Calculated properties

O4 Ti1 W1 in Pmn21, biaxially strained by +1% in the (001) plane
functional: MS2
DOS within ~0.4 eV of E_F: 0.393 states/eV per atom

Ge5 P6 Si1 in Cm, uniaxially strained by +2.4% along [100]
functional: PBE+D3(BJ)
longest Ge–X distance (X = first-shell neighbor): 2.484 angstrom
average transverse strain: -0.213 %